DFT results

[r2SCAN+rVV10] rhombohedral Ag2PbSnCl6 (R3), neutral Cl vacancy defect (site 1 of 2), 30-atom cell, from the pure elements: defect formation energy = 3.17 eV
[MACE-MPA-0+D3(BJ) (machine-learned potential)] rhombohedral ZnSiN2 (R3m), neutral Zn self-interstitial, 28-atom cell, from the pure elements: defect formation energy = 5.40 eV
[DFT-PBEsol] monoclinic Ca3Mg7Zn2 (C2/m), neutral H in an interstitial position, 36-atom cell, from the pure elements (remark: doubtful: the cell, or its vacuum, may be too small for this result): defect formation energy = -0.47 eV
[DFT-r2SCAN] rhombohedral ordered AlP0.5As0.5 (R-3m), neutral As vacancy defect, 32-atom cell, from the pure elements: defect formation energy = 1.03 eV
[DFT (LDA)] gersdorffite (NiAsS) (P213), neutral S-on-As antisite defect, 24-atom cell, from the pure elements (remark: doubtful: it includes the strain energy of another functional's geometry): defect formation energy = 0.09 eV
[DFT-HSE06] InGaBAs3 (P1), neutral In-on-Ga antisite (site 1 of 2), 24-atom cell, from the pure elements (remark: doubtful: it includes the strain energy of another functional's geometry): defect formation energy = 0.29 eV
[DFT-HSE06] double perovskite Sr2LuNbO6, neutral Sr vacancy defect, 40-atom cell, from the pure elements (remark: doubtful: it includes the strain energy of another functional's geometry): defect formation energy = 10.05 eV
[DFT-r2SCAN] Ca2RhPdN (P4/mmm), neutral Pd vacancy, 40-atom cell, from the pure elements: defect formation energy = 0.49 eV
[DFT-PBEsol] rhombohedral Ge4S2SeTe (R3m), neutral Se-on-Te antisite defect, 32-atom cell, from the pure elements (remark: doubtful: it relaxed to a cell whose proportions differ from the given one's by over 8%): defect formation energy = -0.38 eV
[DFT-PBEsol] hexagonal Mg2FeGa3 (P63/mmc), neutral Mg-on-Fe antisite defect, 36-atom cell, from the pure elements: defect formation energy = 0.66 eV
[r2SCAN+D3(BJ)] monoclinic InGa4AlSb6 (P2), neutral Sb vacancy defect (next to 1 Al, 2 Ga and 1 In), 24-atom cell, from the pure elements (remark: doubtful: it includes the strain energy of another functional's geometry): defect formation energy = 2.81 eV
[DFT-r2SCAN] NaLiH2S2 (C2), neutral S vacancy, 24-atom cell, from the pure elements: defect formation energy = 2.52 eV
[r2SCAN+SOC] Y3ZrRh4 (P4/mmm), neutral Zr vacancy, 32-atom cell, from the pure elements (remark: doubtful: it includes the strain energy of another functional's geometry): defect formation energy = 3.33 eV
[N12] tetragonal ordered Li2S0.5Se0.5 (P4/mmm), neutral Se self-interstitial, 48-atom cell, from the pure elements: defect formation energy = 1.80 eV
[PET-OMAD-S (machine-learned potential)] trigonal Zr3RuZn2 (P-3m1), neutral B in an interstitial position, 36-atom cell, from the pure elements: defect formation energy = 0.13 eV
[DFT (LDA)] rhombohedral LiH3N3C3O3Cl (R3m), neutral O vacancy defect, 28-atom cell, from the pure elements (remark: doubtful: it includes the strain energy of another functional's geometry): defect formation energy = 4.81 eV